SiH2N(C(CH3)(NCH3))(CH3)* → Me-amd* + SiH2* on the Ru/Si-terminated (110) surface of CsCl-type RuSi, Me-amd: N,N'-dimethylacetamidinate by optB88-vdW//rev-vdW-DF2 (remark: the same calculation in rev-vdW-DF2 missed its lab check) → activation barrier relative to the adsorbed reactant 0.75 eV
the reaction CH3NH2* → CH2NH2* + H* on Si-terminated C54-TiSi2(111) by rev-vdW-DF2 (remark: this method missed its lab check; the barrier may be too low, as DFT didn't follow the whole path) → activation barrier relative to the adsorbed reactant 1.35 eV, apparent activation energy relative to the gas-phase reactant 0.49 eV
the reaction Zn(C2H5)(acac)* → Zn(acac)* + C2H5* on Ir(111), acac: acetylacetonate by rev-vdW-DF2 (remark: this method missed its lab check) → activation barrier relative to the adsorbed reactant 0.10 eV, apparent activation energy relative to the gas-phase reactant -2.46 eV
the reaction Mo(HF)NF3* → MoNF3* + HF* on Mo/N-terminated β-Mo2N(001) by r²SCAN+rVV10//rev-vdW-DF2 (remark: the same calculation in rev-vdW-DF2 missed its lab check) → activation barrier relative to the adsorbed reactant 0.30 eV
surface reaction Ti(CH3)Cl3* → Ti(CH3)Cl2* + Cl* on the Al-terminated γ-TiAl(110) surface by r²SCAN+rVV10//rev-vdW-DF2 (remark: the same calculation in rev-vdW-DF2 missed its lab check; the slab's lower magnetic state isn't used) → activation barrier relative to the adsorbed reactant 0.61 eV, apparent activation energy relative to the gas-phase reactant -1.89 eV
surface reaction CH3C(O)2CHC(CH2)O_ads → CH3C(O)2CHC(CH)O_ads + H_ads on single-crystal Ru(10-11) by RPBE//rev-vdW-DF2 → activation barrier relative to the adsorbed reactant 1.07 eV
the reaction SiH2* → SiH* + H* on Ni/Si-terminated NiSi(111) by rev-vdW-DF2 (remark: this method missed its lab check; the saddle has no imaginary mode on a rigid slab; the surface itself rearranges) → activation barrier relative to the adsorbed reactant 0.30 eV
loss of the cyclic CCHCHCHCHCH ligand from adsorbed Mo(cyclo-CCHCHCHCHCH) to the Mo(110) surface, leaving Mo* by optB88-vdW//rev-vdW-DF2 (remark: the same calculation in rev-vdW-DF2 missed its lab check; the top lies below the separated reactants or products) → activation barrier relative to the adsorbed reactant 0.51 eV
CHC(C)O* → CCO* + CH* on Cu(111) by rev-vdW-DF2 (remark: this method missed its lab check; a lower path, on which other bonds change too, may exist) → activation barrier relative to the adsorbed reactant 0.61 eV
loss of C2H5 from Al(C2H5)3* to give Al(C2H5)2* + C2H5* on Al-terminated θ-CuAl2(001) already covered by 4.1 C2H5 per nm², supercell area of 1.46 nm² by optB88-vdW//rev-vdW-DF2 (remark: the same calculation in rev-vdW-DF2 missed its lab check on clean surfaces' barriers; the surface itself rearranges; the layer rearranges into a higher form than its reference, and a lower one may exist; getting through the layer probably has a higher barrier) → activation barrier relative to the adsorbed reactant 0.31 eV
the reaction cyclo[CCHCHCHCH]* → cyclo[CCHCCHCH]* + H* on N-terminated ε-TaN(10-11) by RPBE//rev-vdW-DF2 → activation barrier relative to the adsorbed reactant 1.89 eV
the reaction CH3I* → CH3* + I* on Rh(111) by optB88-vdW//rev-vdW-DF2 (remark: the same calculation in rev-vdW-DF2 missed its lab check) → activation barrier relative to the adsorbed reactant 0.43 eV, apparent activation energy relative to the gas-phase reactant -0.74 eV